Calculated properties

When the gas-phase dissociative electron attachment e⁻ + NHtBu → NtBu + H⁻ (parent molecule: tert-butylaminyl radical) is calculated with ωB97M-V//ωB97X-D3(BJ) (remark: not checked against measurements), the thermochemical threshold energy at 0 K is 2.88 eV.

We ran PBE0-D3(BJ)//ωB97X-D3(BJ) on the gas-phase ion-pair formation e⁻ + n-C3F7OCF=CF2 → CF2CFOCF2CF2⁺ (rearranged) + CF3⁻ + e⁻ (parent molecule: perfluoro(propyl vinyl ether)) (remark: not checked against measurements) and found that its thermochemical threshold energy at 0 K is 10.26 eV.

We ran ωB97M-V//ωB97X-D3(BJ) on gas-phase formation of the bare V⁺ ion via e⁻ + V(NH2) → V⁺ + NH2 + 2e⁻ (remark: not checked against measurements) and found that its thermochemical threshold energy at 0 K is 9.95 eV.

When the gas-phase dissociative ionization e⁻ + CuCp(N2) → CuCp⁺ + N2 + 2 e⁻ is calculated with ωB97M-V//ωB97X-D3(BJ) (remark: not checked against measurements), the thermochemical threshold energy at 0 K is 8.44 eV.

When the gas-phase dissociative electron attachment e⁻ + Cu(acac)2 → Cu(acac) + acac⁻ (acac: acetylacetonato) is calculated with r2SCAN-D4//ωB97X-D3(BJ) (remark: not checked against measurements), the thermochemical threshold energy at 0 K is 0.75 eV.

We ran B2GP-PLYP-D3(BJ)//ωB97X-D3(BJ) on the formation of CN⁻ and neutral CN by electron attachment to gas-phase C2N2 (parent molecule: cyanogen) (remark: not checked against measurements) and found that its thermochemical threshold energy at 0 K is 2.27 eV.

We ran PBE0-D3(BJ)//ωB97X-D3(BJ) on I⁻ formation from gaseous SbI3 by electron-induced ion-pair dissociation, leaving SbI2⁺ (remark: not checked against measurements) and found that its thermochemical threshold energy at 0 K is 6.92 eV.

When the TiF3 + H⁻ channel of DEA to gaseous TiHF3 is calculated with CCSD(T)//ωB97X-D3(BJ) (remark: not checked against measurements), the thermochemical threshold energy at 0 K is 1.69 eV.

When the gas-phase dissociative electron attachment e⁻ + Ga(dmae) → Ga + dmae⁻ (dmae: 2-dimethylaminoethoxo) is calculated with B2GP-PLYP-D3(BJ)//ωB97X-D3(BJ) (remark: not checked against measurements), the thermochemical threshold energy at 0 K is 2.80 eV.

We ran ωB97M-V//ωB97X-D3(BJ) on the gas-phase dissociative ionization e⁻ + SH(OEt) → SH + OEt⁺ (rearranged) + 2 e⁻ (remark: not checked against measurements) and found that its thermochemical threshold energy at 0 K is 8.81 eV.

When the process FeOF(g) + e⁻ → FeO(g) + F⁺(g) + 2e⁻ is calculated with CCSD(T)//ωB97X-D3(BJ) (remark: not checked against measurements; some of this molecule's thresholds have a large triples correction; a ground state's spin is unsure), the thermochemical threshold energy at 0 K is 22.58 eV.

We ran ωB97M-V//ωB97X-D3(BJ) on the gas-phase dissociative ionization e⁻ + TaCl4(OEt) → TaCl4 + OEt⁺ (rearranged) + 2 e⁻ (remark: not checked against measurements) and found that its thermochemical threshold energy at 0 K is 10.25 eV.

We ran r2SCAN-D4//ωB97X-D3(BJ) on the gas-phase ion-pair formation e⁻ + TiCl2(OEt) → TiCl(OEt)⁺ + Cl⁻ + e⁻ (remark: not checked against measurements) and found that its thermochemical threshold energy at 0 K is 8.26 eV.

We ran B2GP-PLYP-D3(BJ)//ωB97X-D3(BJ) on the gas-phase dissociative electron attachment e⁻ + BClI → BCl⁻ + I (remark: not checked against measurements) and found that its thermochemical threshold energy at 0 K is 2.03 eV.

We ran CCSD(T)//ωB97X-D3(BJ) on the gas-phase dissociative ionization e⁻ + BF2(OH2) → BF2 + H2O⁺ + 2 e⁻ (remark: not checked against measurements) and found that its thermochemical threshold energy at 0 K is 12.72 eV.

We ran r2SCAN-D4//ωB97X-D3(BJ) on dissociative attachment of an electron to an isolated Se(CF3) molecule yielding CF3⁻ and atomic Se (remark: not checked against measurements) and found that its thermochemical threshold energy at 0 K is 1.08 eV.

When the Fe(CO)2 + Cl⁻ channel of DEA to gaseous FeCl(CO)2 is calculated with ωB97M-V//ωB97X-D3(BJ) (remark: not checked against measurements; the double hybrid and the other functionals disagree; a ground state's spin is unsure), the thermochemical threshold energy at 0 K is 0.70 eV.

We ran r2SCAN-D4//ωB97X-D3(BJ) on SF4⁺ formation from gas-phase SF5 (e⁻ + SF5 → SF4⁺ + F + 2e⁻) (remark: not checked against measurements) and found that its thermochemical threshold energy at 0 K is 13.45 eV.

We ran B2GP-PLYP-D3(BJ)//ωB97X-D3(BJ) on gas-phase formation of the bare S⁺ ion via e⁻ + S(OH) → S⁺ + OH + 2e⁻ (remark: not checked against measurements) and found that its thermochemical threshold energy at 0 K is 13.45 eV.

When the gas-phase DEA reaction IrO4 + e⁻ → IrO3⁻ + O is calculated with B2GP-PLYP-D3(BJ)//ωB97X-D3(BJ) (remark: not checked against measurements), the thermochemical threshold energy at 0 K is -0.03 eV.

We ran PBE0-D3(BJ)//ωB97X-D3(BJ) on the gas-phase dissociative electron attachment e⁻ + HNMe2 → NHMe + CH3⁻ (parent molecule: dimethylamine) (remark: not checked against measurements) and found that its thermochemical threshold energy at 0 K is 3.40 eV.

We ran B2GP-PLYP-D3(BJ)//ωB97X-D3(BJ) on the gas-phase dissociative ionization e⁻ + styrene → C8H7 (SMILES [CH]=Cc1ccccc1) + H⁺ + 2 e⁻ (remark: this method's mean absolute error is over its lab check's limit) and found that its thermochemical threshold energy at 0 K is 18.29 eV.

When the gas-phase dissociative electron attachment e⁻ + Nb(NtBu)H → Nb(NtBu)⁻ + H is calculated with PBE0-D3(BJ)//ωB97X-D3(BJ) (remark: not checked against measurements), the thermochemical threshold energy at 0 K is 1.98 eV.

When the gas-phase electron-impact dissociative ionization e + Y(SH)3 → Y(SH)2⁺ + SH + 2e is calculated with r2SCAN-D4//ωB97X-D3(BJ) (remark: not checked against measurements), the thermochemical threshold energy at 0 K is 10.18 eV.